ZnSc3O (P63/m, No. 176), F substitutional on O, 1/6 substitution | SevenNet-l3i5 (machine-learned potential) | substitution energy: 0.7 eV
sinoite (Si2N2O), H substitutional on O, 1/12 substitution | MS1 (remark: doubtful: it includes the strain energy of another functional's geometry) | substitution energy: 6.8 eV
hexagonal CoMnGe (P63/mmc, No. 194), Al substitutional on Ge, 1/12 substitution | HSE (remark: doubtful: it includes the strain energy of another functional's geometry) | substitution energy: -0.1 eV
AlCdAgTe3 (Cm, No. 8), Co substitutional on Al, 1/6 substitution | r2SCAN+rVV10 | substitution energy: 1.7 eV
Ba4GeP (Fddd, No. 70), Si substitutional on Ge, 1/4 substitution | GGA-PBEsol | substitution energy: 0.5 eV
LaPdIn4 (P21/m), Ga substituting for In (6-fold site), 1 in 16 | GGA-PBEsol | substitution energy: 0.2 eV
RhHf2 (Fd-3m, No. 227), Ti substitutional on Hf (6-fold site), 1/16 substitution | r2SCAN+SOC (remark: doubtful: it includes the strain energy of another functional's geometry) | substitution energy: 0.1 eV
PdTa2S6 (C2/m, No. 12), N substitutional on S (site 2 of 3), 1/18 substitution | rev-vdW-DF2 (remark: doubtful: it includes the strain energy of another functional's geometry) | substitution energy: 1.8 eV
TaS2 (R-3m), Bi substituting for S (site 1 of 2), 1 in 16 | HSE06+D3(BJ) | substitution energy: 2.5 eV
pyrochlore Sc2Si2O7 (Fd-3m), Sn substituting for Sc, 1 in 8 | GGA-PBEsol | substitution energy: 7.0 eV
ordered Cs0.5Rb0.5CdSb (P4mm, No. 99), Te substitutional on Sb (site 1 of 2), 1/8 substitution | r²SCAN | substitution energy: -0.8 eV
Cu2HgSnTe4 (I-42m), Se substituting for Te, 1 in 16 | HSE | substitution energy: -0.1 eV
PtHfSr2O6 (C2/m, No. 12), Bi substitutional on Hf, 1/4 substitution | SCAN+rVV10 (remark: doubtful: it includes the strain energy of another functional's geometry) | substitution energy: 9.9 eV
SrBiNO5 (P1), As substituting for Bi, 1 in 4 | GGA-PBEsol (remark: doubtful: it relaxed to a cell whose proportions differ from the given one's by over 8%) | substitution energy: 0.3 eV
Co6Zr2B (Fm-3m, No. 225), Ni substitutional on Co, 1/24 substitution | HSE (remark: doubtful: the cells may differ in a second way, such as a distortion that only some of them made, so their differences needn't come from the stated change) | substitution energy: -0.9 eV
AuLaS2 (Pbcm, No. 57), P substitutional on S (5-fold site), 1/16 substitution | r²SCAN | substitution energy: 2.6 eV